Compound, Symmetry, System, Functional, Remark, Result, measured
ErIrSi3, I4mm, -, HSE06, -, net magnetic moment 0.49 μB per atom, -
CaPdSb2O6, R3, -, MACE-MPA-0 (machine-learned potential), -, elastic constant C44 9.22 GPa; Poisson's ratio (Hill average) 0.351; longitudinal speed of sound in a polycrystal 3.551 km/s; transverse speed of sound in a polycrystal 1.700 km/s; elastic Debye temperature 229.8 K, -
YScZnAg, P4mm, -, PBEsol, doubtful, resistivity from phonons at 300 K (in the basal plane) 48.23 μΩ cm; electron-phonon coupling constant λ 0.457; electrons' mean free path at 300 K 3.043 nm, -
Al6NbTi, C2/m, -, r2SCAN, -, volume 15.7 Å³ per atom, -
FN3Sr, P21/m, -, PBEsol, -, bulk modulus 34 GPa, -
K3NaSe4Zr, P-43m, lattice fixed to that of NaAg3ZrSe4, PBEsol, -, lowest optical phonon at the zone centre (negative if imaginary) -113.8 cm⁻¹; mean electronic relative permittivity 4.627; long-wavelength refractive index (mean over directions) 2.151; birefringence (extraordinary less ordinary index) 0.000, -
AlAs5Ga2In2, R3m, -, LDA, -, volume 24.4 Å³ per atom, -
AgCo2Ni3, P4/mmm, (001) in-plane biaxial strain of -1.5%, PBEsol, -, calculated band gap 0.00 eV, -
Co3NiRu4, Im-3m, -, HSE06, -, net magnetic moment 1.97 μB per atom, -
BaIn2, P63/mmc, -, r2SCAN, -, formation energy -0.64 eV per atom, -
Ag2LaMg2, I4/mmm, -, PBEsol, -, resistivity at 300 K 17.3 μΩ cm, -
Ru5Ge, P-3m1, on the lattice of Fe5Ge, LDA, -, density of states within about 0.2 eV of the Fermi level 0.816 states/eV per atom, -
YCoAl5, P4/mmm, +1% uniaxial strain along [100], MACE-MPA-0 (machine-learned potential), -, lowest optical phonon at the zone centre (negative if imaginary) 145.1 cm⁻¹, -
SrScZn2Ga2, P-3m1, on the lattice of SrYZn2Ga2, PBEsol, -, calculated band gap 0.00 eV, -
I6PbTlY, P312, -, PET-OMat-S (machine-learned potential), -, lowest optical phonon at the zone centre (negative if imaginary) 14.81 cm⁻¹, -
CdS2Se2Zn3, Amm2, -, MACE-MPA-0 (machine-learned potential), -, bulk modulus 56 GPa, -
Si3Sn, Imm2, "ε_[001] = -1.6%, uniaxial", r²SCAN+rVV10, -, calculated smallest direct gap 0.471 eV, -
Ba3MgO4, Cmmm, -, r²SCAN+D3(BJ), -, formation energy -2.58 eV per atom, -
AgAu3, Pmm2, -, r2SCAN, -, formation energy -0.04 eV per atom, -
BFe, P-6m2, -, LDA, -, density of states within about 0.2 eV of the Fermi level 0.429 states/eV per atom; mean Fermi velocity 3.698 10⁵ m/s, -
AgCd, I41/amd, -, PBEsol, -, resistivity from phonons at 300 K (in the basal plane) 3.765 μΩ cm; resistivity from phonons at 300 K (along c) 4.512 μΩ cm; electron-phonon coupling constant λ 0.262; electrons' mean free path at 300 K 23.94 nm, AgCd (Pm-3m): resistivity = 6.6 μΩ cm (298 K)
Al2AsGa2P3, Fmm2, -, LAK, -, volume 21.6 Å³ per atom, -
CdCl6CsTl, P312, -, rev-vdW-DF2, -, lowest optical phonon at the zone centre (negative if imaginary) 35.60 cm⁻¹, -
AsBr6Cs2Na, Fm-3m, -, LDA, -, calculated band gap 2.34 eV, -
AsC2GaTa4, P-6m2, -, MACE-MPA-0 (machine-learned potential), -, elastic constant C44 120.4 GPa; Poisson's ratio (Hill average) 0.285; longitudinal speed of sound in a polycrystal 5.184 km/s; transverse speed of sound in a polycrystal 2.843 km/s; elastic Debye temperature 388.7 K, -
AgBS2, C2/c, -, HSE06+D3, -, shortest distance from Ag to its first shell of neighbours 2.422 Å; longest distance from Ag to its first shell of neighbours 2.422 Å, -
LiPSr, P-6m2, (11-20) in-plane biaxial strain of -2.4%, HSE06, -, lowest optical phonon at the zone centre (negative if imaginary) 149.8 cm⁻¹, -
AsGa4In3P6, R3m, (0001) in-plane biaxial strain of +3%, PBEsol, without LO-TO splitting, highest zone-center phonon frequency 362 cm⁻¹, -
Al4N3P, P-43m, (001) in-plane biaxial strain of +1.5%, r2SCAN, -, "energy relative to the unstrained cell 4.045 meV/atom; mean in-plane stress, positive in tension 3.464 GPa", -
K2NiF4-type Ca2O4Si, -, -, r2SCAN, without LO-TO splitting, highest zone-center phonon frequency 744 cm⁻¹, -
CdGe8Mg3, R-3m, -, vdW-DF2, -, calculated band gap 0.00 eV, -
FeNi7, Fm-3m, -, PBEsol, -, lowest optical phonon at the zone centre (negative if imaginary) 145.4 cm⁻¹, -